{"compound": "Mn₃C₂", "space_group": "#167", "system": "(0001) facet, 4.4-Å-thick slab", "method": "PBEsol", "vacuum work function [eV]": 5.40}
{"compound": "Ti₃HfP₂", "space_group": "#107", "system": "(100) facet, 7.2-Å-thick slab", "method": "SCAN+rVV10", "vacuum work function [eV]": 3.85}
{"compound": "Pd₃S", "space_group": "#63", "system": "(100) facet, 11.0-Å-thick slab", "method": "v2-sregTM", "vacuum work function [eV]": 4.23}
{"compound": "Mn₃Cr₂V", "space_group": "#123", "system": "(110) facet, 9.9-Å-thick slab", "method": "r²SCAN", "vacuum work function [eV]": 4.80}
{"compound": "NiScC₂", "space_group": "#129", "system": "(100) facet, 10.0-Å-thick slab", "method": "LDA", "vacuum work function [eV]": 3.96}
{"compound": "SrNiGa3", "space_group": "I4mm", "system": "(100) surface, 6.4 Å film", "method": "r²SCAN", "vacuum work function [eV]": 3.66}
{"compound": "RuZn2Si", "system": "(10-10) film, about 10 Å thick (on the ordered crystal's own axes)", "method": "BEEF-vdW", "vacuum work function [eV]": 4.53}
{"compound": "Sc₃CP", "space_group": "#63", "system": "(110) facet, 13.3-Å-thick slab", "method": "HSE06", "vacuum work function [eV]": 3.53}
{"compound": "Ni₄Pt₄Fe", "space_group": "#139", "system": "(100) facet, 7.8-Å-thick slab", "method": "HSE06", "remark": "doubtful: the cells may be in different spin or electronic states, so their differences needn't come from the stated change", "vacuum work function [eV]": 4.66}
{"compound": "NiRu₂Y₃", "space_group": "#123", "system": "(110) facet, 9.5-Å-thick slab", "method": "PBEsol", "vacuum work function [eV]": 3.60}
{"compound": "Cu₂Au₄Ba₃", "space_group": "#12", "system": "(001) facet, 8.7-Å-thick slab", "method": "r²SCAN", "vacuum work function [eV]": 2.81}
{"compound": "Al₃MoTi₂", "space_group": "#65", "system": "(100) facet, 8.1-Å-thick slab", "method": "HSE12", "vacuum work function [eV]": 4.19}
{"compound": "Sn₄AuCo", "system": "(101̄0) surface slab, ~8 Å thick ({211} of the parent cubic lattice)", "method": "LDA", "vacuum work function [eV]": 4.47}
{"compound": "CsPo", "space_group": "#194", "system": "(112̄0) facet, 12.4-Å-thick slab", "method": "PBEsol+D3", "remark": "doubtful", "vacuum work function [eV]": 2.68}
{"compound": "AuNiPdTi", "system": "(100) surface slab, approximately 8 Å thick, with Cd on the outermost Au sites", "method": "r²SCAN", "remark": "doubtful: the cells may be in different spin or electronic states, so their differences needn't come from the stated change", "vacuum work function [eV]": 4.30}
{"compound": "RhZrAs", "space_group": "#189", "system": "(101̄0) facet, 5.7-Å-thick slab", "method": "HSEsol", "remark": "doubtful: the cells may differ in a second way, such as a distortion that only some of them made, so their differences needn't come from the stated change", "vacuum work function [eV]": 3.64}
{"compound": "half-Heusler RuZrSb", "system": "(110) facet, 11.1-Å-thick slab", "method": "LDA", "vacuum work function [eV]": 4.18}
{"compound": "SnPb₂STe₂", "space_group": "#164", "system": "(112̄0) facet, 6.6-Å-thick slab", "method": "LDA", "vacuum work function [eV]": 4.48}
{"compound": "Hf4O", "system": "(010) film, about 14 Å thick", "method": "HSE06", "vacuum work function [eV]": 3.40}
{"compound": "Ir₂YP₂", "space_group": "#129", "system": "(100) facet, 8.2-Å-thick slab", "method": "PBEsol", "vacuum work function [eV]": 4.29}
{"compound": "Ag₂RhSr₄", "space_group": "#12", "system": "(110) facet, 13.2-Å-thick slab", "method": "HSE06", "vacuum work function [eV]": 2.61}
{"compound": "Sr₂N₂F", "space_group": "#15", "system": "(010) facet, 8.4-Å-thick slab", "method": "r²SCAN", "vacuum work function [eV]": 2.06}
{"compound": "HfGe₂ (hafnium digermanide)", "space_group": "#180", "system": "(0001) facet, 11.6-Å-thick slab", "method": "LDA", "vacuum work function [eV]": 4.08}
{"compound": "Zn₃Ir₂Ca₃", "space_group": "#63", "system": "(001) facet, 7.4-Å-thick slab", "method": "r²SCAN", "vacuum work function [eV]": 3.89}